Calculated properties

optB88-vdW gives S5 Se3 Ta2 W2 (Cm, monoclinic) (biaxially strained by +4.5% in the (100) plane) a density of electronic states g(E) within roughly 0.4 eV on either side of the Fermi level of 0.396 states/eV per atom, a strain energy per atom of 57.73 meV/atom and a direction-averaged in-plane stress σ_ip (positive for tension) of 9.437 GPa.
DFT-PBEsol gives pentaniobium trisilicide (I4/mcm, tetragonal) a density of electronic states g(E) within roughly 0.4 eV on either side of the Fermi level of 0.421 states/eV per atom.
PBE+D3(BJ) gives PTaC2 (P3m1) a density of electronic states g(E) within roughly 0.4 eV on either side of the Fermi level of 0.207 states/eV per atom.
DFT-PBEsol gives Au2 Pd1 Pt1 (P2/m, monoclinic) (remark: doubtful) a density of electronic states g(E) within roughly 0.4 eV on either side of the Fermi level of 0.646 states/eV per atom.
DFT-r2SCAN predicts that Co7 Ge3 Si3 Ti4 (R3m, rhombohedral) (P = 2 GPa) has a density of electronic states g(E) within roughly 0.4 eV on either side of the Fermi level of 0.713 states/eV per atom.
DFT (LDA) predicts that Sb8Se3S (P3m1) (remark: doubtful) has a density of electronic states g(E) within roughly 0.4 eV on either side of the Fermi level of 0.443 states/eV per atom.
DFT-PBE gives Si8 Ti3 V1 (C222, orthorhombic) a density of electronic states g(E) within roughly 0.4 eV on either side of the Fermi level of 0.318 states/eV per atom.
r²SCAN+D3(BJ) predicts that Hf1 O8 Si2 Ta1 (C2/m, monoclinic) (biaxially strained by -1.5% in the (100) plane) (remark: doubtful) has a density of electronic states g(E) within roughly 0.4 eV on either side of the Fermi level of 0.079 states/eV per atom.
optB86b-vdW gives Co6 Ge2 Mg1 Si4 (P3m1, trigonal) (biaxially strained by +2% in the (0001) plane) a density of electronic states g(E) within roughly 0.4 eV on either side of the Fermi level of 0.496 states/eV per atom.
DFT-PBEsol gives HfZrVN3 (P-3m1) (P-3m1 order with 0% unlike pairs) a density of electronic states g(E) within roughly 0.4 eV on either side of the Fermi level of 0.528 states/eV per atom.
DFT (LDA) gives Cr1 Mo1 N2 (P3m1, trigonal) (-1% [1-100] uniaxial strain) a density of electronic states g(E) within roughly 0.4 eV on either side of the Fermi level of 0.538 states/eV per atom.
WC gives O4 Ru1 W1 (Pmmm, orthorhombic) (remark: doubtful: the average over energy may be far from the value at the Fermi level itself, and can even change the other way) a density of electronic states g(E) within roughly 0.4 eV on either side of the Fermi level of 0.500 states/eV per atom.
optB88-vdW predicts that Cl1 Nb1 P1 (P-6m2, hexagonal) has a density of electronic states g(E) within roughly 0.4 eV on either side of the Fermi level of 0.653 states/eV per atom.
DFT-PBEsol gives Sr3LaTaAl3O12 (Amm2) (+1.6% uniaxial strain along [100]) a density of electronic states g(E) within roughly 0.4 eV on either side of the Fermi level of 0.252 states/eV per atom, a strain energy per atom of 2.166 meV/atom and a uniaxial stress (+ tensile, − compressive) of 3.877 GPa.
PW91 gives V4AlC3 MAX phase (biaxially strained by +4.5% in the (0001) plane) a density of electronic states g(E) within roughly 0.4 eV on either side of the Fermi level of 0.577 states/eV per atom.
DFT-PBEsol predicts that Al2 Cu1 Ti3 (P2/m, monoclinic) (+2.25% shear deformation between [001] and [010]) has a density of electronic states g(E) within roughly 0.4 eV on either side of the Fermi level of 0.954 states/eV per atom, a strain energy per atom of 1.546 meV/atom and a shear stress of 1.459 GPa.
GFN1-xTB (tight binding) predicts that Mo1 S8 Ti3 (P-6m2, hexagonal) (remark: doubtful: it relaxed to a cell whose proportions differ from the given one's by over 8%) has a density of electronic states g(E) within roughly 0.4 eV on either side of the Fermi level of 0.527 states/eV per atom.
PBE+D3(BJ) predicts that Mo2 S5 Se3 Ta2 (Pm, monoclinic) (+4.5% shear deformation between [100] and [010]) (remark: doubtful) has a density of electronic states g(E) within roughly 0.4 eV on either side of the Fermi level of 0.466 states/eV per atom.
rev-vdW-DF2 gives Hf2 N6 Ti3 Zr1 (Cm, monoclinic) (biaxially strained by +2% in the (001) plane) a density of electronic states g(E) within roughly 0.4 eV on either side of the Fermi level of 0.381 states/eV per atom, a strain energy per atom of 12.88 meV/atom and a direction-averaged in-plane stress σ_ip (positive for tension) of 9.379 GPa.
DFT-PBEsol gives Hf5 O2 P5 (C2/m, monoclinic) a density of electronic states g(E) within roughly 0.4 eV on either side of the Fermi level of 0.235 states/eV per atom.
AM05 gives Hf2 N6 Ta1 Zr3 (P3m1, trigonal) (biaxially strained by -1.5% in the (0001) plane) a density of electronic states g(E) within roughly 0.4 eV on either side of the Fermi level of 0.289 states/eV per atom, a strain energy per atom of 9.728 meV/atom and a direction-averaged in-plane stress σ_ip (positive for tension) of -9.354 GPa.
DFT-PBEsol predicts that F5 O7 V6 (C2, monoclinic) has a density of electronic states g(E) within roughly 0.4 eV on either side of the Fermi level of 0.444 states/eV per atom, a spin polarization near the Fermi level of 95.71 %, a maximum site-projected spin moment of 1.523 μ_B and an energy relative to the Amm2 ordering with 62% unlike pairs of -63.19 meV/atom.
AM05 predicts that Ti8Si7Ge (P2/m) (+1.2% uniaxial strain along [100]) has a density of electronic states g(E) within roughly 0.4 eV on either side of the Fermi level of 0.613 states/eV per atom.
DFT-PBE gives Zr2Al3C4 (P63/mmc) (-1% uniaxial strain along [11-20]) a density of electronic states g(E) within roughly 0.4 eV on either side of the Fermi level of 0.111 states/eV per atom, a strain energy per atom of 1.419 meV/atom and a uniaxial stress (+ tensile, − compressive) of -3.636 GPa.
DFT-PBEsol predicts that HfTiV2O8 (Cm) (-1.2% biaxial strain in the (010) plane) has a density of electronic states g(E) within roughly 0.4 eV on either side of the Fermi level of 0.286 states/eV per atom, a spin polarization near the Fermi level of 87.65 %, a maximum site-projected spin moment of 0.760 μ_B, a strain energy per atom of 3.692 meV/atom and a direction-averaged in-plane stress σ_ip (positive for tension) of -4.186 GPa.
DFT-PBE predicts that As3 Mn4 P1 Pb4 (Pmm2, orthorhombic) has a density of electronic states g(E) within roughly 0.4 eV on either side of the Fermi level of 0.671 states/eV per atom and a maximum site-projected spin moment of 2.589 μ_B.
DFT (LDA) gives cubic Mo4GaSe8 a density of electronic states g(E) within roughly 0.4 eV on either side of the Fermi level of 0.393 states/eV per atom and a maximum site-projected spin moment of 0.001 μ_B.
DFT (LDA) predicts that As2 Ge2 Te5 (P3m1, trigonal) (ordered P3m1 structure with 29% unlike-atom pairs) has a density of electronic states g(E) within roughly 0.4 eV on either side of the Fermi level of 0.176 states/eV per atom.
DFT (LDA) gives Na2 Nb3 S6 Te1 (P-62m, hexagonal) a density of electronic states g(E) within roughly 0.4 eV on either side of the Fermi level of 0.340 states/eV per atom.
DFT-r2SCAN gives C1 N3 Ti4 (Pmmm, orthorhombic) (P = 6 GPa) a density of electronic states g(E) within roughly 0.4 eV on either side of the Fermi level of 0.351 states/eV per atom.
rev-vdW-DF2 gives Mo2 Nb1 S8 W1 (Pmm2, orthorhombic) a density of electronic states g(E) within roughly 0.4 eV on either side of the Fermi level of 0.300 states/eV per atom, a G_H of 39.65 GPa, a Hill-averaged Young's modulus of 98.59 GPa and a Poisson's ratio (Voigt–Reuss–Hill average) of 0.243.
DFT-PBEsol gives Ge1 Hf1 Si1 Ti1 (Pm, monoclinic) a density of electronic states g(E) within roughly 0.4 eV on either side of the Fermi level of 0.524 states/eV per atom.